Simulation summary

Q: What does r²SCAN give for a neutral strontium-site vacancy in Ge$_{4}$Ni$_{4}$Sr$_{3}$ (I$\bar{4}$3m, cubic) (33-atom supercell)?
A: The average outward displacement of the defect's nearest neighbors is -0.114 Å and the maximum atomic displacement in the host lattice is 0.195 Å.

Task: estimate the r²SCAN result for a neutral indium-site vacancy (next to 3 As and 1 Sb) in As$_{5}$Ga$_{5}$In$_{2}$Sb$_{2}$ (Cm, monoclinic) (42-atom supercell).
Answer: average outward displacement of the defect's nearest neighbors -0.351 Å and maximum atomic displacement in the host lattice 0.395 Å

Task: estimate the r²SCAN result for a neutral manganese-site vacancy (next to 2 Al, 6 Ga and 4 Mn) in AlGa$_{2}$Mn$_{3}$ (Cmmm, orthorhombic) (36-atom supercell).
Answer: average outward displacement of the defect's nearest neighbors -0.017 Å and maximum atomic displacement in the host lattice 0.080 Å

Task: estimate the r²SCAN result for a neutral oxygen-site vacancy (next to 1 Bi, 1 Ir and 1 Sc) in BiIrO$_{8}$Sc$_{2}$ (Cmmm, orthorhombic) (24-atom supercell) (remark: not the ground state).
Answer: average outward displacement of the defect's nearest neighbors -0.003 Å and maximum atomic displacement in the host lattice 0.498 Å

Q: What does PBEsol give for a neutral tin-site vacancy (site 2 of 2) in HfO$_{8}$Sn$_{3}$ (Immm, orthorhombic) (24-atom supercell)?
A: The average outward displacement of the defect's nearest neighbors is 0.203 Å and the maximum atomic displacement in the host lattice is 0.665 Å.

Q: What does r²SCAN give for a neutral germanium-site vacancy (9-fold site) in GeNbTi (P$\bar{6}$2m, hexagonal) (27-atom supercell)?
A: The average outward displacement of the defect's nearest neighbors is -0.049 Å and the maximum atomic displacement in the host lattice is 0.324 Å.

Task: estimate the r²SCAN result for a neutral W-on-Mo antisite (next to 8 W) in W2Mo5 (I4/mmm) (35-atom cell).
Answer: average outward displacement of the defect's nearest neighbors 0.002 Å and maximum atomic displacement in the host lattice 0.002 Å

Task: estimate the r²SCAN result for a neutral Te vacancy (site 1 of 2) in Ag2SnSiTe4 (Fmm2) (32-atom cell).
Answer: average outward displacement of the defect's nearest neighbors 0.725 Å and maximum atomic displacement in the host lattice 1.595 Å